Calculated properties

When the reaction O(surface) + 2 HF(g) → 2 F(surface) + H2O(g) on reconstructed, F-bearing fluorinated monoclinic HfO<sub>2</sub>(-111) after substitution of F for O (4.6 O sites per nm², 2 F per site) (lateral cell area of 1.31 nm²) is calculated with RPBE//r²SCAN+rVV10 (remark: not checked against measurements; a rebuilt layer, which a real surface needn't reach), the integral reaction energy at this coverage, averaged from zero coverage is -1.09 eV and the coverage-averaged reaction energy, 3.1 nm⁻² → this coverage is -1.20 eV.

We ran LAK on r²SCAN geometries on an O atom (of a hydroxyl; neighbours Zn at 1.95 Å (which has 4 O), Ga at 2.04 Å (5 O), In at 2.62 Å (4 O); H at 0.981 Å; 0.98 Å from the defect) at interstitial H (charge -1; as a hydroxyl; nearest metals Zn at 2.4 Å, Ga at 2.6 Å, Ga at 2.7 Å, Zn at 3.0 Å and Ga at 3.0 Å) in amorphous InGaZnO_x (In/Ga/Zn molar ratio 1/1/2) (remark: such values missed their lab check; a learned potential made the glass; metals trap two of the electrons, and in HSE06 such forms are almost never as stable as charge +1) and found that its C_Q(¹⁷O) is -6.24 MHz and its electric-field-gradient (EFG) asymmetry η is 0.68.

We ran ωB97X-D3(BJ) on gaseous GeCl(NH2)3 (name: triaminochlorogermane) and found that its zero-point vibrational energy is 2.175 eV.

When the gas-phase ion-pair formation e⁻ + ZnEt(iPr) → ZnEt⁻ + iPr⁺ + e⁻ is calculated with ωB97M-V//ωB97X-D3(BJ) (remark: not checked against measurements), the thermodynamic threshold (T = 0 K) is 9.05 eV.